Calculated properties

Task: estimate the r2SCAN+rVV10 with HSE06 band edges result for the OsSi(110) [P213]/Ge(110) [Fd-3m] heterojunction.
Answer: valence offset (film less substrate) 0.0500 eV and conduction offset (film less substrate) 0.173 eV

Task: estimate the r2SCAN+rVV10 with HSE06 band edges result for the SiSe2(100) [Ibam]/HfO2(011) [Pbca] heterojunction.
Answer: valence offset (film less substrate) 1.13 eV and conduction offset (film less substrate) -2.23 eV

Task: estimate the r2SCAN+rVV10 with HSE06 band edges result for the LaCuO2(01-12) [R-3m]/Al2O3(100) [C2/m] heterojunction.
Answer: valence offset (film less substrate) 1.45 eV and conduction offset (film less substrate) -1.38 eV

Q: What does r2SCAN+rVV10 with HSE06 band edges give for the MgGeN2(010) [Pna21]/AlN(11-20) [P63mc] heterojunction?
A: The valence offset (film less substrate) is 0.0178 eV and the conduction offset (film less substrate) is -1.46 eV.

Q: What does r2SCAN+rVV10 with HSE06 band edges give for the LuTaO4(010) [P2/c]/TiS2(0001) [P-3m1] heterojunction?
A: The valence offset (film less substrate) is -2.77 eV and the conduction offset (film less substrate) is 2.32 eV.

Q: What does r2SCAN+rVV10 with HSE06 band edges give for the MgO(100) [Fm-3m]/Sr2ZnN2(001) [I4/mmm] heterojunction?
A: The valence offset (film less substrate) is -3.27 eV and the conduction offset (film less substrate) is 1.80 eV.

Q: What does r2SCAN+rVV10 with HSE06 band edges give for the ZrO2(110) [P21/c]/BaSiO3(001) [P212121] heterojunction?
A: The valence offset (film less substrate) is 1.18 eV and the conduction offset (film less substrate) is -0.0824 eV.

Task: estimate the r2SCAN+rVV10 with HSE06 band edges result for I-42d AgInTe2(110) on P63/mmc MoTe2(0001).
Answer: valence offset (film less substrate) -0.107 eV and conduction offset (film less substrate) -0.519 eV